an O vacancy near the interface of amorphous Al2O3 on amorphous InGaZn4O7 (3.7 Å into the amorphous InGaZn4O7 from interface 1, at a site bonded to 1 In + 3 Zn) was studied in TASK (remark: one site in one model; a metastable level in HSE06; not converged with the cell's size; a lower structure may be missing; the same calculation in HSE06 missed its lab check), where its trap energy E_T − E_V for the +2/+1 transition, with respect to the a-InGaZn4O7 valence band equals 1.23 eV.

Within TASK, near-interface oxygen vacancy in a-HfO2/a-InGaZn4O7 (distance from interface 1 into the amorphous InGaZn4O7: 0.6 Å) (remark: one site in one model; the glass itself may hold the carrier; a nearby site is lower; a lower state of another sort isn't counted; includes a wider rearrangement of the stack; a lower structure may be missing; the same calculation in HSE06 missed its lab check) is found to have a trap energy E_T − E_V for the +2/0 transition, with respect to the a-InGaZn4O7 valence band of 2.00 eV.